DFT results

When Ca2InN (orthorhombic) is measured, the density is 3.915 g/cm³ (single crystal, 160 K, X-ray density from lattice parameters). When Ca2InN (space group Cmcm) is calculated with r2SCAN, the density ρ is 3.95 g/cm³, the signed distance to the hull of all other phases (positive above) is -14 meV/atom, the energy of cohesion is 3.68 eV atom⁻¹ and the density of states at the Fermi level is 0.28 per eV per atom.

We ran r2SCAN on CuInGeSe4 (space group I-4) and found that its density ρ is 5.22 g/cm³, its signed distance to the hull of all other phases (positive above) is -5 meV/atom and its energy of cohesion is 3.36 eV atom⁻¹.

When Li4ThGe2 (space group P4_2/mnm) is calculated with r2SCAN, the density ρ is 5.18 g/cm³, the signed distance to the hull of all other phases (positive above) is 14 meV/atom, the energy of cohesion is 3.39 eV atom⁻¹ and the density of states at the Fermi level is 0.04 per eV per atom.

When Ca2NdNbO6 (space group Pc) is calculated with r2SCAN, the density ρ is 5.12 g/cm³ and the signed distance to the hull of all other phases (positive above) is -4 meV/atom.